Computed values

Formula; Space group; Case; Theory; Remark; Result
copper; Fm-3m; interstitial-substitutional H-P pair (P on the Cu site), 108-site supercell, 4.01 Å apart, sharing 1 host neighbour, H beside 6 Cu; PBEsol on rescaled r2SCAN geometries; not checked against measurements; binding energy (positive for attraction) -0.018 eV
iridium; Fm-3m; C-O pair, with C interstitial and O substituting off-center for Ir,, 108-site supercell; r²SCAN; "not checked against measurements; may include binding to the vacancy beside O; the interaction reaches far, so further shells and periodic images may matter"; maximum binding energy among the configurations examined (attraction positive) 1.238 eV
single Re adatom on a free-standing pristine 1H-WSe₂ monolayer; -; -; rev-vdW-DF2 on r2SCAN+rVV10 geometries; "the same calculation in r2SCAN+rVV10 missed its lab check; a second code binds it more weakly; a lower state that displaces an atom of the sheet isn't counted"; E_bind at the most favourable binding site, free-atom reference, positive when bound 2.08 eV
one Re atom on free-standing monolayer 1H-MoS2 with two S vacancies, one in each face and as close as they can be; -; -; RPBE on r2SCAN+rVV10 geometries; "the same calculation in r2SCAN+rVV10 missed its lab check; a second code binds it more weakly"; "E_bind at the most favourable binding site, free-atom reference, positive when bound 3.47 eV; transition-state energy relative to the isolated atom, for passage through the sheet -1.04 eV"
one K atom on suspended single-layer h-BN with a 21.8° tilt GB made of 5-7 rings, N-N bonded; -; -; r2SCAN+rVV10; this method missed its lab check; "E_bind at the most favourable binding site, free-atom reference, positive when bound 0.41 eV; transition-state energy relative to the isolated atom, for passage through the sheet 6.95 eV; lowest-energy-site energy with respect to bulk potassium 0.51 eV; ΔETS for passing through the sheet (ref. bulk K) 7.87 eV; most favorable site energy, adatom on the perfect sheet as reference -0.22 eV; transition-state energy of through-layer migration, adatom on the pristine layer as reference 7.14 eV"
single Mo adatom on a free-standing pristine 1H-MoTe₂ monolayer; -; -; r2SCAN+rVV10; this method missed its lab check; "E_bind at the most favourable binding site, free-atom reference, positive when bound 3.81 eV; transition-state energy relative to the isolated atom, for passage through the sheet 0.02 eV; lowest-energy-site energy with respect to bulk molybdenum 2.18 eV; ΔETS for passing through the sheet (ref. bulk Mo) 6.02 eV"
lone Rh adatom on a suspended h-BN sheet, one layer thick, with a tetravacancy of one N and its three neighbours, its 6 edge atoms replaced by O; -; -; RPBE on r2SCAN+rVV10 geometries; the same calculation in r2SCAN+rVV10 missed its lab check; "E_bind at the most favourable binding site, free-atom reference, positive when bound 0.43 eV; transition-state energy relative to the isolated atom, for passage through the sheet 0.21 eV; most favorable site energy, adatom on the perfect sheet as reference 0.17 eV; transition-state energy of through-layer migration, adatom on the pristine layer as reference 0.80 eV"
one ruthenium atom on free-standing monolayer 1H-MoTe₂ with one molybdenum vacancy; -; -; RPBE on r2SCAN+rVV10 geometries; the same calculation in r2SCAN+rVV10 missed its lab check; "E_bind at the most favourable binding site, free-atom reference, positive when bound 8.56 eV; most favorable site energy, adatom on the perfect sheet as reference -6.40 eV"
aluminum; Fm-3m; Ti_Al + O_i defect complex, 108-site supercell, 2.04 Å apart, sharing 3 host neighbours, O beside 3 Al; RPBE on rescaled r2SCAN geometries; "not checked against measurements; takes r2SCAN's k-mesh correction, which is too large for this functional; the interaction reaches far, so further shells and periodic images may matter"; binding energy (positive for attraction) -0.145 eV
single Mo atom on freestanding 1H-TaS₂ monolayer with one S vacancy in the top S layer; -; -; RPBE on rev-vdW-DF2 geometries; the same calculation in r2SCAN+rVV10 missed its lab check; "E_bind at the most favourable binding site, free-atom reference, positive when bound 3.91 eV; transition-state energy relative to the isolated atom, for passage through the sheet -1.62 eV; most favorable site energy, adatom on the perfect sheet as reference -0.06 eV; transition-state energy of through-layer migration, adatom on the pristine layer as reference 2.23 eV"
one V atom on free-standing monolayer h-BN with a single B vacancy; -; -; rev-vdW-DF2 on r2SCAN+rVV10 geometries; the same calculation in r2SCAN+rVV10 missed its lab check; "E_bind at the most favourable binding site, free-atom reference, positive when bound 10.75 eV; transition-state energy relative to the isolated atom, for passage through the sheet -9.56 eV; most favorable site energy, adatom on the perfect sheet as reference -9.98 eV; transition-state energy of through-layer migration, adatom on the pristine layer as reference -8.79 eV"
Pd single atom + V_S(top) + V_S(bottom), nearest pair, in free-standing 1T-SnS₂ monolayer; -; -; r2SCAN+rVV10; this method missed its lab check; "E_bind at the most favourable binding site, free-atom reference, positive when bound 4.85 eV; transition-state energy relative to the isolated atom, for passage through the sheet -3.29 eV; lowest-energy-site energy with respect to bulk palladium -0.41 eV; ΔETS for passing through the sheet (ref. bulk Pd) 1.15 eV; most favorable site energy, adatom on the perfect sheet as reference -1.26 eV; transition-state energy of through-layer migration, adatom on the pristine layer as reference 0.30 eV"
Ag on free-standing pristine 1L h-BN under +6% biaxial strain (tensile); -; -; RPBE on r2SCAN+rVV10 geometries; the same calculation in r2SCAN+rVV10 missed its lab check; "E_bind at the most favourable binding site, free-atom reference, positive when bound -0.19 eV; transition-state energy relative to the isolated atom, for passage through the sheet 6.97 eV"
single Ag atom on free-standing monolayer 1H-MoS₂ doped with O at both S sites of one column; -; -; HSE06+rVV10 on r2SCAN+rVV10 geometries; the same calculation in r2SCAN+rVV10 missed its lab check; "E_bind at the most favourable binding site, free-atom reference, positive when bound 0.72 eV; transition-state energy relative to the isolated atom, for passage through the sheet 4.81 eV; most favorable site energy, adatom on the perfect sheet as reference 0.00 eV; transition-state energy of through-layer migration, adatom on the pristine layer as reference 5.53 eV"
silver; Fm-3m; substitutional Ga-In pair (both on Ag sites), 108-site supercell, 4.14 Å apart, on lattice sites 4.11 Å apart, sharing 4 host neighbours; RPBE on rescaled r2SCAN geometries; "the same calculation in r2SCAN missed its lab check on indium's pairs in Cu and Ag; may not be converged with the k-mesh"; binding energy (positive for attraction) -0.011 eV
one Na atom on free-standing graphene with a single C vacancy, at 6% biaxial tension; -; -; rev-vdW-DF2 on r2SCAN+rVV10 geometries; the same calculation in r2SCAN+rVV10 missed its lab check; "E_bind at the most favourable binding site, free-atom reference, positive when bound 2.54 eV; most favorable site energy, adatom on the perfect sheet as reference -1.28 eV"
one Cr atom on a free-standing graphene membrane with an O-substituted one-ring nanopore (6 C atoms missing, 6 rim atoms replaced by O); -; -; rev-vdW-DF2 on r2SCAN+rVV10 geometries; the same calculation in r2SCAN+rVV10 missed its lab check; "E_bind at the most favourable binding site, free-atom reference, positive when bound 1.41 eV; most favorable site energy, adatom on the perfect sheet as reference -1.00 eV"
single Sc adatom on a free-standing pristine 1H-WS₂ monolayer; -; -; HSE06+rVV10 on r2SCAN+rVV10 geometries; the same calculation in r2SCAN+rVV10 missed its lab check; "E_bind at the most favourable binding site, free-atom reference, positive when bound 1.43 eV; transition-state energy relative to the isolated atom, for passage through the sheet 2.03 eV"
single Pd atom on freestanding 1H-TaS₂ monolayer with one S vacancy in the top S layer; -; -; r2SCAN+rVV10 on rev-vdW-DF2 geometries; "this method missed its lab check; noisy, as this method makes the sheet falsely magnetic"; "E_bind at the most favourable binding site, free-atom reference, positive when bound 4.14 eV; transition-state energy relative to the isolated atom, for passage through the sheet -1.54 eV; most favorable site energy, adatom on the perfect sheet as reference -1.00 eV; transition-state energy of through-layer migration, adatom on the pristine layer as reference 1.60 eV"
one Re atom on free-standing graphene with a six-atom hole (one ring) whose 6 rim atoms each carry one F; -; -; rev-vdW-DF2 on r2SCAN+rVV10 geometries; "the same calculation in r2SCAN+rVV10 missed its lab check; a second code binds it more weakly; a lower state that displaces an atom of the sheet isn't counted"; E_bind at the most favourable binding site, free-atom reference, positive when bound 0.57 eV
single Na atom on free-standing pristine h-BN monolayer; -; -; rev-vdW-DF2 on r2SCAN+rVV10 geometries; the same calculation in r2SCAN+rVV10 missed its lab check; "E_bind at the most favourable binding site, free-atom reference, positive when bound 0.15 eV; transition-state energy relative to the isolated atom, for passage through the sheet 9.11 eV"
single Au atom on freestanding 1H-MoSe₂ monolayer with an Se divacancy formed by removing the top and bottom Se atoms of one column; -; -; RPBE on r2SCAN+rVV10 geometries; the same calculation in r2SCAN+rVV10 missed its lab check; "E_bind at the most favourable binding site, free-atom reference, positive when bound 1.80 eV; transition-state energy relative to the isolated atom, for passage through the sheet 0.83 eV; most favorable site energy, adatom on the perfect sheet as reference -1.47 eV; transition-state energy of through-layer migration, adatom on the pristine layer as reference 1.15 eV"
one scandium atom on free-standing monolayer 1H-WSe₂ with one tungsten vacancy; -; -; RPBE on r2SCAN+rVV10 geometries; the same calculation in r2SCAN+rVV10 missed its lab check; "E_bind at the most favourable binding site, free-atom reference, positive when bound 8.96 eV; transition-state energy relative to the isolated atom, for passage through the sheet -4.54 eV; most favorable site energy, adatom on the perfect sheet as reference -8.06 eV; transition-state energy of through-layer migration, adatom on the pristine layer as reference -3.63 eV"
single Li atom on suspended single-layer 1T-TiS₂ with one V_S in the top face; -; -; HSE06+rVV10 on r2SCAN+rVV10 geometries; the same calculation in r2SCAN+rVV10 missed its lab check; "E_bind at the most favourable binding site, free-atom reference, positive when bound 3.50 eV; transition-state energy relative to the isolated atom, for passage through the sheet -1.44 eV; most favorable site energy, adatom on the perfect sheet as reference -0.22 eV; transition-state energy of through-layer migration, adatom on the pristine layer as reference 1.83 eV"